When the reaction of surface-bound N<sub>2</sub>H<sub>4</sub> with one oxygen adatom that leaves NH<sub>2</sub>NH and OH adsorbed on the Mo/N-terminated (001) face of beta-phase Mo<sub>2</sub>N is calculated with rev-vdW-DF2, the d(N–H) at the transition state for the bond being cleaved is 1.28 Å, the H–O distance in the transition state, forming bond is 1.19 Å, the magnitude of the imaginary vibrational wavenumber at the saddle point, slab kept rigid is 607 cm-1 and the transition-state net Bader charge of the adsorbate is -0.99 e. We ran DFT-HSE06 on the N dopant at the O site of amorphous In-Ga-O with cation ratio In:Ga = 3:1 (at an O position whose bonds measured 1.84 and 1.88 Å to Ga and 2.18 Å to In before the defect was introduced) (remark: a learned potential made the glass; not checked against measurements, and a related check on crystals missed; a single hole may be bound too weakly; one site in one model) and found that its effective U of the defect is -0.29 eV.